First-principles data

YPu₃O₈ (No. 166) by r2SCAN => D_calc 10.21 g/cm^3
NiGeTeO₆ (No. 163) by r2SCAN+U => calculated direct band gap 3.29 eV
orthorhombic copper metagermanate by r2SCAN+U+rVV10 => D_calc 5.26 g/cm^3, signed distance to the hull of all other phases (positive above) 43 meV atom⁻¹ [lab value: density = 5.11 g/cm³]
Sc₁₁Ta₃O₂₄ (No. 1) by derived from HSE06, and from the study of doping limits (r2SCAN, against HSE06's band edges) => width of the Fermi-level window between the doping limits 2.08 eV